Simulation summary

crystal  symmetry  case  theory  remark  result
Ta2MoLi  Fm-3m  -  PBEsol  -  density of states at the Fermi level 0.825 states/eV per atom; mean Fermi velocity 4.159 10⁵ m/s
infinite-layer CaCoO2  P4/mmm, tetragonal  +1.6% uniaxial strain along [100], other dimensions held  PBE  -  density of states at the Fermi level 0.779 states/eV per atom; mean Fermi velocity 2.764 10⁵ m/s; spin polarisation near the Fermi level -77.79 %; largest spin moment on one atom 1.828 μB; energy relative to the unstrained cell 2.226 meV/atom; uniaxial stress, positive in tension 4.041 GPa
ZnSiPBi  R3m, rhombohedral  at 1 GPa  PBEsol+D3(BJ)  doubtful: the k-mesh, or the interpolation on it, may be too coarse  density of states at the Fermi level 0.639 states/eV per atom; mean Fermi velocity 5.194 10⁵ m/s
MgTi2S2Se2  C2/m, monoclinic  -  PBEsol  -  density of states at the Fermi level 0.618 states/eV per atom
Fe2CoNi  P4/mmm  -2.25% uniaxial strain along [100], other dimensions held  LDA  -  density of states at the Fermi level 1.333 states/eV per atom; mean Fermi velocity 2.601 10⁵ m/s; spin polarisation near the Fermi level 1.53 %; largest spin moment on one atom 2.300 μB
SrZrSi2  Amm2, orthorhombic  +1% biaxial strain in the (001) plane  PBE  -  density of states at the Fermi level 0.533 states/eV per atom; mean Fermi velocity 3.855 10⁵ m/s
Ba2CuTe3  P-6, hexagonal  at 2 GPa  PBEsol  doubtful  density of states at the Fermi level 1.355 states/eV per atom
PdPtGeSi  Pm, monoclinic  at 10 GPa  PBE  -  density of states at the Fermi level 0.241 states/eV per atom
MgCuSe2  P3m1  +1.5% shear strain between [11-20] and [0001]  PW91  -  density of states at the Fermi level 0.604 states/eV per atom; mean Fermi velocity 3.217 10⁵ m/s
Zr2Nb3C2N3  Cm, monoclinic  +4.5% uniaxial strain along [100], other dimensions held  PBE  -  density of states at the Fermi level 0.360 states/eV per atom
ordered W0.4Mo0.6N  P-6m2, hexagonal  -  r2SCAN+rVV10  doubtful  density of states at the Fermi level 0.590 states/eV per atom
Hg3Sn  C2/m, monoclinic  -  PBEsol  doubtful  density of states at the Fermi level 0.295 states/eV per atom